Simulation summary

We ran DFT-LDA on Mg7PdC4 (Amm2, No. 38) (middle pair) and found that its calculated E_gap (HOMO-LUMO) is 0.000 eV.
When WIr2Ga (P4/mmm) is calculated with DFT (r2SCAN), the unit-cell parameter a is 2.829 Å, the unit-cell edge length c is 7.175 Å, the volumetric mass density is 18.45 g cm⁻³, the mean distance to the closest neighbouring atom is 2.664 Å and the minimum interatomic distance is 2.642 Å.
We ran hybrid DFT (HSE06) on the (001) surface of Sc3Ag2Ga4 (C2/m) (14.5 Å film) and found that its WF is 4.11 eV.
We ran DFT (r2SCAN) on Mn_Cu (next to 8 Al and 4 Cu) in AgCu2Al4 (I4mm, No. 107) (substitution level 1/10) and found that its unit-cell parameter a is 2.782 Å, its unit-cell edge length c is 26.60 Å, its average bond length at the dopant site (12 nearest neighbors) is 2.682 Å and its per-atom volume change ΔV/V_0 is 0.265 %.
We ran AM05 on YAl3N4 (Pm-3m, No. 221) (remark: doubtful: it includes the strain energy of another functional's geometry) and found that its YN–AlN mixing energy (Fm-3m endmembers as reference) is 453.6 meV/atom.
When Hf4Fe2PdPtSb4 (I-4, No. 82) is calculated with DFT (r2SCAN), the incompressibility is 148 GPa.
We ran hybrid DFT (HSE06) on ErCo2Si2 (I4/mmm, No. 139) and found that its calculated bandgap energy is 0.00 eV.
We ran DFT (PBEsol) on TaCr5 (Cmmm, No. 65) and found that its ΔE_f is 0.06 eV atom⁻¹.
When Cu4Zn2Sn2SeS7 (Cc, No. 9) (well-separated dopants) is calculated with DFT (PBEsol) (remark: doubtful), the calculated maximum bandgap in the neighbourhood of the Fermi energy is 0.561 eV.
When Zr_Sc (8-fold site) in Sc5Si3 (P6_3/mcm, No. 193) (substitution level 1/30) is calculated with DFT (r2SCAN), the unit-cell parameter a is 7.889 Å, the unit-cell edge length c is 5.833 Å, the average bond length at the dopant site (8 nearest neighbors) is 2.851 Å and the per-atom volume change ΔV/V_0 is 0.015 %.
We ran DFT (PBEsol) on Ca2AgN (Cmcm, No. 63) and found that its ΔE_f is -0.66 eV atom⁻¹.
We ran DD-r2SCANH on Bi_S in GeS2 (I-42d, No. 122) (substitution level 1/20) and found that its calculated maximum bandgap in the neighbourhood of the Fermi energy is 2.123 eV, its calculated E_gap (HOMO-LUMO) is 2.123 eV, its total spin magnetic moment of the cell is 1 Bohr magnetons and its maximum atom-resolved spin moment is 0.384 Bohr magnetons. In the lab, undoped GeS2 (phase not stated) shows a band gap of 3.4 eV.
When an atomically thin sheet of Hf2SnSSe5 (Cm, No. 8) (2 monolayers) is calculated with HSE06+D3, the mean distance to the closest neighbouring atom is 2.613 Å, the thickness excluding van der Waals radii is 9.574 Å and the average spacing between adjacent layers is 6.413 Å.
When MgNi3 (0001) (P6_3/mmc, No. 194) (8.2 Å thick film) is calculated with DFT (r2SCAN), the WF is 4.35 eV.
We ran DFT (r2SCAN) on neutral V_Sc in ScMnAlS4 (Imma, No. 74) (supercell of 28 atoms) (remark: doubtful) and found that its total spin magnetic moment of the cell is 0.008 Bohr magnetons and its maximum atom-resolved spin moment is 4.069 Bohr magnetons.
We ran MS-PBEl on V4GaPb (P4/mmm, No. 123) and found that its density of electronic states g(E) within roughly 0.4 eV on either side of the Fermi level is 0.742 states/eV per atom.
We ran MACE-MPA-0+D3(BJ) (machine-learned potential) on an atomically thin sheet of In2Ga4Te3Se3 (Cm, No. 8) (1L) and found that its ΔE_f is -0.32 eV atom⁻¹.
We ran hybrid DFT (HSE06) on neutral V_O in PtPbAsO6 (P312, No. 149) (supercell of 27 atoms) (remark: doubtful: a missing or small moment may come from starting with too little spin, or none) and found that its density of electronic states g(E) within roughly 0.4 eV on either side of the Fermi level is 0.180 states/eV per atom.
We ran DFT-LDA on PbSnSe2 (100) (P4/nmm, No. 129) (8.5 Å thick film) and found that its E_vac − E_CBM is 4.02 eV.
When Ta substituting for Nb (12-fold site) in Nb5Se4 (I4/m) (1 in 15) is calculated with DFT (r2SCAN), the unit-cell parameter a is 9.945 Å, the unit-cell edge length c is 3.449 Å, the average bond length at the dopant site (12 nearest neighbors) is 2.873 Å and the per-atom volume change ΔV/V_0 is 0.000 %.
When Mn substituting for Ca in CaWO4 (I41/a) (25% Mn) is calculated with DFT (r2SCAN), the total spin magnetic moment of the cell is 5 Bohr magnetons and the maximum atom-resolved spin moment is 4.565 Bohr magnetons.
When kermesite (Sb2OS2) is calculated with r2SCAN+D3(BJ), the ΔE_f is -0.76 eV atom⁻¹.
We ran hybrid DFT (HSE06) on neutral Cu_i in Si4C (Imm2, No. 44) (supercell of 30 atoms) and found that its density of electronic states g(E) within roughly 0.4 eV on either side of the Fermi level is 0.088 states/eV per atom.
When HfZrPd4In2 (11-20) (P-6m2, No. 187) (6.7 Å thick film) is calculated with DFT (r2SCAN), the γ_surf is 1.53 J/m2.